Computed values

Q: What does PET-OMAD-S (machine-learned potential) give for CaMg5Y4 (P4/mmm)?
A: The shear modulus (Hill average) is 19.68 GPa, the Young's modulus (Hill average) is 50.14 GPa, the elastic constant C11 is 47.17 GPa, the elastic constant C12 is 31.97 GPa, the elastic constant C13 is 31.75 GPa and the elastic constant C33 is 47.20 GPa.

Q: What does DFT-PBEsol give for Co_{P}^{0} (next to 2 Co, 4 Cr and 2 P) in CoCrP2 (Pmc21) (supercell size: 32 atoms)?
A: The density of states within about 0.4 eV of the Fermi level is 0.791 states/eV per atom, the spin polarisation near the Fermi level is -1.67 %, the net spin moment of the cell is 6.079 μB and the largest spin moment on one atom is 0.975 μB.

Q: What does r²SCAN+rVV10 give for the (11-20) surface of RbLiRhF6 (P312) (10.5 Å film)?
A: The electron affinity is 6.84 eV.

Task: estimate the DFT-HSE06 result for La2Ir4RhGe3 (C222).
Answer: density of states within about 0.4 eV of the Fermi level 0.406 states/eV per atom

Task: estimate the DFT-r2SCAN result for Zr_{Al} in A15 Mo3Al (on 1 of 8 sublattice sites).
Answer: lattice constant a 4.979 Å, mean distance from the doped site to its 12 nearest neighbours 2.840 Å and change in volume per atom 1.801 %

Q: What does PET-MAD-S 1.6 (machine-learned potential) give for Bi_{Au} (6-fold site) in Ni3Au3Te8 (R-3m) (on 1 of 6 sublattice sites)?
A: The substitution energy is 0.16 eV.

Task: estimate the DFT-PBEsol result for Ga_{Ge} in TiCoGe (Pnma) (on 1 of 8 sublattice sites).
Answer: substitution energy 0.68 eV

Q: What does EAM (force field) give for the (110) surface plane of Fe4Pt (I4/m) (film 13.8 angstroms in thickness)?
A: The surface energy is 2.13 J/m².

Task: estimate the PET-OMAD-S (machine-learned potential) result for K_{Ba} in Ba2TiSnO6 (Fm-3m) (on 1 of 8 sublattice sites).
Answer: substitution energy 3.39 eV

Q: What does MACE-MPA-0 (machine-learned potential) give for Al_{Au}^{0} (site 1 of 3) in Ba4Au3Al (Pmm2) (32-atom simulation cell, with respect to the elemental phases)?
A: The formation energy is 1.20 eV.

Task: estimate the r²SCAN+D3(BJ)-ATM result for V_{In}^{0} (next to 1 As and 3 Sb) in InGa2AsSb2 (Pm) (supercell size: 24 atoms).
Answer: computed gap between filled and empty levels 0.000 eV

Task: estimate the DFT-r2SCAN result for Ge_{Si} (4-fold site) in Co3Si7 (Im-3m) (on 1 of 28 sublattice sites).
Answer: lattice constant a 7.923 Å, mean distance from the doped site to its 4 nearest neighbours 2.372 Å and change in volume per atom 0.519 %